crystal	symmetry	system	method	remark	result
hexagonal lanthana	-	diffusion of O-site S via O vacancies, path: the lowest for long-range travel within one plane, charge +2	HSE06	not checked against measurements	lowest principal value of the saddle's elastic dipole less the ground state's orientation average (positive if it expands the crystal) -0.5 eV; middle principal value of the saddle's elastic dipole less the ground state's orientation average (positive if it expands the crystal) 5.0 eV; highest principal value of the saddle's elastic dipole less the ground state's orientation average (positive if it expands the crystal) 11.0 eV
clean (110) surface of molybdenum	-	band of the twist of NH2 bonded to Mo and N (mixed with the rock of NH2 bonded to Mo and N; one mode per cell) at the reacting site after the step N2H4 → NHNH2* + H* (N2H4 dissociates at a bond to H), slab model with a cell area of 1.1 nm²	r2SCAN+rVV10	the product may have lower forms	share of the named motion in the band 73 %
gas-phase dissociation TeMe(OtBu) → TeMe + OtBu	-	-	B2GP-PLYP-D3(BJ)//ωB97X-D3(BJ)	not checked against measurements	bond dissociation energy at 0 K 2.24 eV
TaSi2	P6222	Cd migration by the vacancy mechanism, on Si's site, paired with a vacancy of Si	RPBE on r2SCAN geometries	not checked against measurements; activation energies built on it missed their lab check	migration barrier (within the (001) plane) 0.95 eV; upper bound on the migration barrier (in all three dimensions) 0.96 eV; top of the highest hop in which the guest moves (above the lowest guest-vacancy pair) 0.82 eV
gas-phase protolysis of Rh(hfac)(CO)₂ by HI to RhI(CO)₂ + H(hfac)	-	Hhfac: hexafluoroacetylacetone (enol), hfac: hexafluoroacetylacetonate	PBE0-D3(BJ)//ωB97X-D3(BJ)	the same calculation in ωB97M-V missed its lab check on transition metals' reaction enthalpies	reaction enthalpy at 298 K 43.8 kJ/mol
4H-SiC	P63mc	P on C's site next to P on Si's site, 4H polytype, charge +1, spin 1/2, on the hexagonal site of C and the quasi-cubic site of Si, about Cs symmetry, nucleus: C with 4 Si at 1.88 to 1.89 Å, 4.49 Å from the atom with the most spin, mean of 2 alike	HSE06	this charge is never the stable one	principal ¹³C hyperfine value (smallest in size) 17.3 MHz; principal ¹³C hyperfine value (middle in size) 17.4 MHz; principal ¹³C hyperfine value (largest in size) 19.6 MHz; core-polarization part of the isotropic ¹³C hyperfine coupling -0.25 MHz
polar o-phase (Pca21) Hf₀.₅Zr₀.₅O₂(001) with TiC(110) top and bottom contacts shorted together	-	8 cation planes thick, ordered alloy, rock-salt TiC strained to fit the film, single domain, polarization counted from cubic fluorite, at the interface that the polarization points toward	r2SCAN+rVV10	not checked against measurements; an electrode reconstructed; an interface reacted; the film reconstructed here	areal density of contacts from the film's Zr to the electrode's Ti 13.9 per nm²; shortest length of contacts from the film's Zr to the electrode's Ti 3.00 Å; mean length of contacts from the film's Zr to the electrode's Ti 3.25 Å
reaction of [Zr(C₂H₅NO₂)(OH)₂(H₂O)₄]²⁺ with C₂H₅NO₂ in water to give [Zr(C₂H₄NO₂)(C₂H₅NO₂)(OH)(H₂O)₃]²⁺ and 2 H₂O	-	ligand, in any protonation state: glycinate	LC-ωPBE-D3(BJ)/SMD//B3LYP-D4 with no outer waters	not checked against measurements, and ωB97M-V/SMD's mean absolute error on binding constants is 9.3 log units	log10 of the equilibrium constant at 25 °C 6.5
fluorinated monoclinic HfO2(-111), with 18.3 F per nm²	-	O atom (bonded to C and Al, and to Hf of the surface) of intact adsorbed AlMe2(OiPr), coverage 0.76 per nm²	r2SCAN ΔSCF on r2SCAN+rVV10 geometries	its lab check passed, but had no case like this; the surface is metastable, as it has a lower form; a bond of the surface opens	core-level O 1s binding energy (from the vacuum level of the adsorbate-free surface, calibrated to one measured line) 539.25 eV; core-level O 1s binding-energy shift (relative to the substrate's own line) 1.41 eV; initial-state part of the O 1s shift (relative to the substrate's own line) 0.58 eV; final-state (screening) part of the O 1s shift (relative to the substrate's own line) 0.83 eV
clean (0001) surface of cobalt	-	surface Co atom (bonded to 9 Co, and to Cl of the adsorbate; 0.1 Å above the adsorbate-free surface's top heavy atom; one of 6 alike) beside reacted AlMeCl2 (split into CH3Al (on Co) and 2 × Cl (on Co)), areal coverage of 1.19 per square nanometer	RPBE ΔSCF on r2SCAN+rVV10 geometries	its lab check passed, but had no case like this; other products may be lower; about the mean of a spin-split line	core-level Co 2p3/2 binding-energy shift (relative to the substrate's own line) -0.21 eV
gas-phase formation of Sc(CH₃)₂Br and Al(CH₃)₂Br from Sc(CH₃)Br₂ and Al(CH₃)₃ via ligand exchange	-	-	collision-limit rate theory on PW6B95-D3(BJ)//ωB97X-D3(BJ)	not checked against measurements; no saddle was found, and the real rate may be far lower; the pair may be trapped as a complex	log10 of an upper bound on the rate constant in cm³ molecule⁻¹ s⁻¹ (100 °C, high-pressure limit) -16.9; log10 of an upper bound on the rate constant in cm³ molecule⁻¹ s⁻¹ (200 °C, high-pressure limit) -15.0; log10 of an upper bound on the rate constant in cm³ molecule⁻¹ s⁻¹ (300 °C, high-pressure limit) -13.8; log10 of an upper bound on the rate constant in cm³ molecule⁻¹ s⁻¹ (400 °C, high-pressure limit) -13.0
cubic cobalt disilicide (CoSi₂)	Fm-3m	vacancy-assisted Cr migration, substitutional on the Co site, paired with a Co vacancy, chemical potentials limited by the elemental phases or spontaneous vacancy formation, competing compounds neglected	PBEsol on r2SCAN geometries	the same calculation in r2SCAN missed its lab check; an upper bound; diffusion in real samples may be far faster	activation energy of diffusion with equilibrium vacancies (Co-rich) 3.50 eV; activation energy of diffusion with equilibrium vacancies (Si-rich) 1.76 eV
reaction RuCp2* + H* → Ru(Cp)* + CpH* on Al-terminated RuAl(100) precovered with 16.1 H per nm²	-	periodic surface cell of 1.61 square nanometres	harmonic transition-state theory on rev-vdW-DF2	this method missed its lab check on clean surfaces' barriers; the layer rearranges into a higher form than its reference, and a lower one may exist; DFT didn't follow the whole path; may be too fast, as any rise to the separated fragments isn't counted	log10 of the forward rate constant in s⁻¹ (200 °C, per site at unit coverages) -3.1; log10 of the forward rate constant in s⁻¹ (300 °C, per site at unit coverages) -0.4; log10 of the forward rate constant in s⁻¹ (400 °C, per site at unit coverages) 1.5
the reaction Hf(NH2)CpCl2* → Hf(HCl)Cp(NH)Cl* on Hf/N-terminated HfN(100)	-	-	RPBE//rev-vdW-DF2	probably too high; no saddle, and the path may rise further; the top lies below the separated reactants or products	energy of the proposed path's top above the adsorbed reactant 2.55 eV
Ga_Al near the a-Al₂O₃/a-InGa₃Zn₂O₈ interface	-	at a depth of 1.8 Å in amorphous Al₂O₃ from interface 1, 4-fold coordinated by O	HSE06	one site in one model; shallow levels aren't counted	stable charge across the gap of amorphous InGa3Zn2O8 0.00 e
the aqueous cleavage of the Si-O bond of Si(OH)2-O in the ring Si(OH)2O(SiH2O)2 (a cluster model of strained SiO2) by H3PO4 with H3O⁺	-	3 further explicit waters, etchant at 1 mol/L, its parts already together, associative path	r2SCAN-D4/SMD//B3LYP-D4	this method missed its lab check	Gibbs energy of the product complex relative to the separated reactants (25 °C) 10.4 kJ/mol
amorphous In-Ga-O with In:Ga = 2:1	-	O atom (bonded to 3 In and 1 Ga; 2.34 Å from the defect) at an O vacancy (charge 0; the missing O was bonded to 2 In and 2 Ga; nearest metals In at 1.8 Å, Ga at 1.8 Å, In at 2.1 Å, Ga at 2.3 Å and Ga at 3.7 Å)	LAK on r2SCAN geometries	such values missed their lab check; a learned potential made the glass	quadrupole coupling C_Q of ¹⁷O 3.65 MHz
Nb on Mo's site beside C on S's site in free-standing monolayer 2H-MoS2	-	-	HSE06	a lower bound, as the guest's own compounds aren't counted; not checked against measurements	formation energy when neutral (Mo-rich, with Nb from bcc Nb and C from graphite) 2.12 eV; formation energy when neutral (S-rich, with Nb from bcc Nb and C from graphite) 0.66 eV
bare α-Al2O3(0001)	-	C atom (in C5H7O2; bonded to 3 H and C; one of 2 alike) of reacted acetylacetone (enol) (split into C5H7O2 (on Al) and H (on O)), coverage 0.73 per nm²	HSE06 ΔSCF on r2SCAN+rVV10 geometries	not checked against measurements; other products may be lower	core-level C 1s binding-energy shift (relative to C bonded to 3 H and C in gaseous Hacac, a mean over 2 such atoms) -0.69 eV
Si(111), with one Br on each top Si atom	-	etch step (*Si)3SiBr + HCl(g) → (*Si)2SiBrCl + *SiH (HCl breaking the Si-Si back bond), 1.15 nm² cell	r2SCAN+rVV10	-	change in the cell's outward dipole (at the transition state, from the surface before the step) -0.04 e Å; Hirshfeld charge of the reacting Cl atom (at the transition state) -0.08 e; Hirshfeld charge of the reacting H atom (at the transition state) -0.03 e; change in the cell's outward dipole (with the products adsorbed, from the surface before the step) 0.00 e Å
amorphous 2:1:2 indium-gallium-zinc oxide	-	Ga atom (bonded to 4 O; 3.39 Å from the defect) at an O vacancy holding one H (charge +1; as H on metal; the missing O was bonded to 2 Ga and 1 Zn; nearest metals Ga at 1.7 Å, Zn at 2.1 Å, Ga at 2.8 Å, Zn at 2.9 Å and In at 3.4 Å)	r2SCAN	such values missed their lab check; a learned potential made the glass; includes a lasting rearrangement of the glass	quadrupole coupling C_Q of ⁷¹Ga -16.5 MHz; field-gradient asymmetry η 0.48
amorphous In-Zn oxide (In:Zn = 1:5)	-	O atom (neighbours Zn at 1.98 Å (which has 4 O), Zn at 2.00 Å (4 O), Zn at 2.11 Å (2 O), In at 2.11 Å (5 O); H at 2.30 Å; 2.3 Å from the defect) at an O vacancy with one H 2.3 Å away (charge -1; as H on metal; the missing O was bonded to 1 In and 4 Zn; the metals nearest to the vacant site are Zn at 1.5 Å, Zn at 1.7 Å, Zn at 2.0 Å, Zn at 2.4 Å and In at 2.4 Å)	r2SCAN ΔSCF	not checked against measurements; a learned potential made the glass; it may ionize in a larger cell; metals trap two of the electrons, and in HSE06 such forms are almost never as stable as charge +1; without the cell's charged background, about 0.2 eV higher per unit of positive charge	core-level O 1s binding-energy shift (relative to its element's mean in the defect-free film) 0.20 eV
Ga vacancy near the GaN(0001)/Al₂SiO₅ interface	-	d = 0.8 Å from interface 1 into GaN, (0001) Ga-face of GaN abutting Al₂SiO₅, NN: 3 N + 1 O	HISS	one site in one model; a broken-symmetry spin state; the same calculation in HSE06 missed its lab check	effective correlation energy U (charge 0) 0.54 eV; effective correlation energy U (charge -1) 0.53 eV
tetragonal Ta₄N₅	I4/m	Zn substituting for N (Zn_{N}), most stable of the symmetry-inequivalent sites	r2SCAN	-	Bader charge of Zn 0.57 e; magnetic moment of Zn 0 μB; relaxation volume 2.9 Å³; shortest Zn-N distance 2.20 Å; shortest Zn-Ta distance 2.73 Å
second saddle point on the pathway for aqueous-phase Si–N cleavage by HF in a SiF₃–NHSiF₃ cluster representing silicon nitride	-	3 further explicit waters, etchant at 1 mol/L, associative path; at this point: Si-O forms	ωB97M-V/SMD//B3LYP-D4	-	Si-N Wiberg bond order (bond to the leaving group) 0.69; intrinsic atomic orbital charge on the central Si 2.00 e; intrinsic atomic orbital charge on the leaving N -1.22 e; Si-O Wiberg bond order (forming bond) 0.08
cubic indium(III) oxide	-	Na substituting for In (Na_{In}), at the In site with 6 O neighbors (average distance 2.18 Å), spin moment 1 μB in the -1 charge state and 0 μB in the -2 charge state	HSE06	one charge is never the lowest (negative U); from an extrapolated curve; such barriers missed their lab check, and real ones can be far lower	Marcus capture barrier (electron capture at charge -1) 0.05 eV
Ge_1 on clean InP(110)	-	-	PBEsol	the same calculation in r2SCAN+rVV10 missed its lab check on barriers	hopping diffusion barrier in the easiest direction 0.497 eV; hopping diffusion barrier in the second easiest direction 0.702 eV
a bilayer of α-In2Se3-type In2S3 (fourfold side up) on α-In2Se3-type In2S3 (fourfold side down) sliding from AbBcA BaCcB to AbBcA CbAaC stacking	-	under a vertical pressure of 8 GPa, sites lettered from the bottom, anions in capitals	optB86b-vdW	not checked against measurements; a layer's own planes slip at some shifts, so it may keep its form only by symmetry	lattice constant (fixed at the lone layer's) 3.882 Å; change in the electrostatic potential step (vacuum above minus below) -59.2 mV; switchable 2D polarization (half the magnitude of the change in the vertical dipole per area) 0.262 pC/m
carbon-doped oxide (SiCOH) with one CH3 for every three Si (amorphous Si₃₀C₁₀O₅₅H₃₀ model)	-	reaction Si-O + CH3OH → Si-OCH3 + H-O of one molecule with one Si-O bond, one scissile bond of 1.62 Å selected for a low-lying transition state, with 4 O around the target Si and 2 Si around the leaving O, whose other bond is at 122° to it	PBE0-D3(BJ) on r2SCAN+rVV10 geometries	the same calculation in r2SCAN+rVV10 missed its lab check on reaction energies; the glass is a bond-switching model	reaction energy (from the free gas and the empty glass, negative if favourable) -0.27 eV
atomic F adsorbed on Al-terminated D023-ZrAl3(110)	-	-	detailed balance with unit sticking on RPBE//rev-vdW-DF2	the same calculation in rev-vdW-DF2 missed its lab check on binding energies	log10 of the desorption rate constant in s⁻¹ (200 °C) -41.2; log10 of the desorption rate constant in s⁻¹ (300 °C) -31.5; log10 of the desorption rate constant in s⁻¹ (400 °C) -24.6
surface-bound C₂H₆ on aluminum-terminated NiAl(100)	-	-	detailed balance with unit sticking on optB88-vdW//rev-vdW-DF2	the same calculation in rev-vdW-DF2 missed its lab check on binding energies	log10 of the desorption rate constant in s⁻¹ (200 °C) 11.4; log10 of the desorption rate constant in s⁻¹ (300 °C) 11.6; log10 of the desorption rate constant in s⁻¹ (400 °C) 11.8
product complex of the gas-phase ligand exchange Cu(hfac)(cod) + AlH3 → CuH(cod) + AlH2(hfac)	-	singlet; cod: 1,5-cyclooctadiene, hfac: hexafluoroacetylacetonate	PW6B95-D3(BJ)//ωB97X-D3(BJ)	not checked against measurements	enthalpy at 298 K relative to the separated reactants -191.0 kJ/mol